Simulation summary

A Bi-for-Te substitution (site 2 of 5) in trigonal Ge2InSbTe5 (P3m1) (5% Bi) was studied in DFT (LDA), where its density of electronic states g(E) within roughly 0.4 eV on either side of the Fermi level equals 0.343 states/eV per atom. Within revPBE, trigonal HfTi2N3 (P-3m1) is found to have a density of electronic states g(E) within roughly 0.4 eV on either side of the Fermi level of 0.378 states/eV per atom. Within DFT-PBE, an In-for-Al substitution (next to 11 Al and 4 Pt) in orthorhombic PtCuAl4 (Cmme) (1 in 24) is found to have a density of electronic states g(E) within roughly 0.4 eV on either side of the Fermi level of 0.380 states/eV per atom. A neutral monovacancy in fcc titanium (27-atom cell) was studied in DFT-r2SCAN, where its density of electronic states g(E) within roughly 0.4 eV on either side of the Fermi level equals 1.492 states/eV per atom. Within DFT-r2SCAN, a neutral Ti-on-Co antisite in C15 TiCo2 (Fd-3m) (24-atom cell) is found to have a density of electronic states g(E) within roughly 0.4 eV on either side of the Fermi level of 1.240 states/eV per atom. Within vdW-DF-cx, potarite (PdHg) (P4/mmm) is found to have a density of electronic states g(E) within roughly 0.4 eV on either side of the Fermi level of 0.301 states/eV per atom. tetragonal Ca3Hf3Al2C2 (P-4m2) was studied in DFT-PBEsol, where its density of electronic states g(E) within roughly 0.4 eV on either side of the Fermi level equals 0.420 states/eV per atom. monoclinic TaWMoAs2P (Cm) was studied in DFT (LDA), where its density of electronic states g(E) within roughly 0.4 eV on either side of the Fermi level equals 0.445 states/eV per atom and its mixing energy relative to TaWMoP3 and TaWMoAs3 in the Amm2 structure equals 18.17 meV/atom. SrCaPd2In (Cc) was studied in SCAN, where its density of electronic states g(E) within roughly 0.4 eV on either side of the Fermi level equals 0.411 states/eV per atom. A N-for-C substitution in trigonal HfNbC2 (P3m1) (1 in 18) was studied in DFT-PBE, where its density of electronic states g(E) within roughly 0.4 eV on either side of the Fermi level equals 0.425 states/eV per atom. Within DFT-r2SCAN, a neutral O interstitial in CuO (P42/mmc) (32-atom cell) is found to have a density of electronic states g(E) within roughly 0.4 eV on either side of the Fermi level of 0.502 states/eV per atom. Within DFT-r2SCAN, a Se-for-S substitution in pyrite copper disulfide (6.25% Se) is found to have a density of electronic states g(E) within roughly 0.4 eV on either side of the Fermi level of 0.484 states/eV per atom. Within rVV10, an As-for-Se substitution (next to 1 Hg and 5 Sn) in monoclinic SnHgSeTe (Pm) (under -1.6% of biaxial strain in the (100) plane ({100} on the underlying tetragonal axes), 12.5% As) is found to have a density of electronic states g(E) within roughly 0.4 eV on either side of the Fermi level of 0.383 states/eV per atom. A neutral Te interstitial in CdSnTe3 (R3m) (35-atom cell) was studied in DFT-PBE, where its density of electronic states g(E) within roughly 0.4 eV on either side of the Fermi level equals 0.513 states/eV per atom. A Sn-for-In substitution in trigonal InGa3Te4 (P3m1) (1 in 4) was studied in rev-vdW-DF2, where its density of electronic states g(E) within roughly 0.4 eV on either side of the Fermi level equals 0.109 states/eV per atom. Within DFT-PBEsol, trigonal NbSi5C6 (P3m1) is found to have a density of electronic states g(E) within roughly 0.4 eV on either side of the Fermi level of 0.200 states/eV per atom. Au substituting for Co in fluorite-type CoSi2 (Fm-3m) (1 in 8) was studied in rSCAN, where its density of electronic states g(E) within roughly 0.4 eV on either side of the Fermi level equals 0.256 states/eV per atom. An Ag-for-Hg substitution in cubic SrHg (Pm-3m) (1 in 16) was studied in DFT-PBE, where its density of electronic states g(E) within roughly 0.4 eV on either side of the Fermi level equals 0.710 states/eV per atom. A neutral Nb vacancy defect in monoclinic TaNbW2 (P2/m) (32-atom cell) was studied in DFT-r2SCAN, where its density of electronic states g(E) within roughly 0.4 eV on either side of the Fermi level equals 0.683 states/eV per atom. Within DFT (LDA), an As-for-Te substitution in trigonal platinum ditelluride (PtTe2) (P-3m1) (1 in 18) is found to have a density of electronic states g(E) within roughly 0.4 eV on either side of the Fermi level of 0.359 states/eV per atom. Neutral Te on the Au site in trigonal Cd2SbAuTe5 (P3m1) (36-atom cell) was studied in DFT-r2SCAN, where its density of electronic states g(E) within roughly 0.4 eV on either side of the Fermi level equals 0.395 states/eV per atom. Within DFT-r2SCAN, a neutral Al vacancy defect in orthorhombic Re2AlB2 (Cmmm) (25-atom cell) is found to have a density of electronic states g(E) within roughly 0.4 eV on either side of the Fermi level of 0.266 states/eV per atom. Sn4S5Te3 (Cm) was studied in DFT (LDA), where its density of electronic states g(E) within roughly 0.4 eV on either side of the Fermi level equals 0.238 states/eV per atom. A Pb-for-Re substitution in tetragonal Ti2ReB2 (P4/mbm) (1 in 6) was studied in r2SCAN+rVV10, where its density of electronic states g(E) within roughly 0.4 eV on either side of the Fermi level equals 0.278 states/eV per atom.